Calculated properties

## bare Ge(100), with buckled dimers (p(2×2)), reaction SiH3* → SiH2* + H* (further dissociation; following SiH3(NiPr2) → SiH3* + NiPr2*; the grafted Si is bonded to one Ge of the surface), 1.28 nm² cell
rev-vdW-DF2//r²SCAN+rVV10 results
remark: not checked against measurements; a lower path may exist; a spin crossing wasn't calculated; a state may be no true minimum; a structure isn't fully relaxed; its electronic state is in doubt
reverse reaction barrier: 0.79 eV

## noncrystalline SiO2 surface with 4.1 OH per 100 Å², etch step (*O)SiF3 + SF4(g) → *OSF3 + SiF4(g) (SF4 breaking the last Si-O back bond; once the site has reacted with 2 HF), initial d(Si-F) = 1.56, 1.57, 1.57 Å and d(Si-O) = 1.60 Å at the reacting Si, 1.60 Å bond broken, cell area 1.45 nm²
HSE06-D3(BJ)//r²SCAN+rVV10 with a CCSD(T) cluster correction results
remark: r2SCAN+rVV10 missed its lab check on barriers; one patch of a glass that a learned potential made; one site of one small amorphous model; the surface is metastable, as it has a lower form
transition-state energy relative to the adsorbed products: 0.26 eV

## β-Si3N4(0001) with 6.0 NH2 and 6.0 NH per nm², etch step (*N)SiF3 + Cl2(g) → *NCl + SiClF3(g) (Cl2 breaking the last Si-N back bond; once the site has reacted with 2 HF; the site also has a dative bond), 1.50 nm² cell
RPBE//r²SCAN+rVV10 results
remark: r2SCAN+rVV10 missed its lab check on barriers; a higher saddle may lie on the way; a lower path may exist; other bonds change too; the by-product is still bonded; the reference surface relaxed to a lower form
transition-state energy relative to the adsorbed products: 1.29 eV

## GaN(10-10) surface passivated with one fluorine atom on every top-layer gallium and one hydrogen atom on every top-layer nitrogen, etch step *GaF + HF(g) → *GaF-F + H (on 1 N) (HF splitting its H-F bond), periodic slab with a lateral area of 0.99 nm²
HSE06-D3(BJ)//r²SCAN+rVV10 results
remark: not checked against measurements; a higher saddle may lie on the way; the saddle covers only a later part of the step; the saddle covers only part of the step
activation energy of the reverse reaction: 0.99 eV

## (2×1) Si(100) with I on every dimer atom, one each, etch step F(g) → F (on its neighbour Si), with none of the surface's bonds parted (the first reaction of F• near the Si-Si dimer bond of (*Si)2(*SiI)SiI), lateral cell area of 1.18 nm²
r²SCAN+rVV10 results
remark: this method missed its lab check on barriers; a barrierless path may exist; a higher saddle may lie on the way; another bond may react more easily; includes the strain of a crowded layer; its electronic state is in doubt; semilocal DFT tends to lower or remove radicals' barriers; the etchant has already bound at the start; the path was followed in a higher electronic state; the saddle covers only part of the step; the saddle may be that of another motion
E_a,rev: 0.42 eV